DFT results

r2SCAN gives B1 ZnPo a K0 of 54 GPa.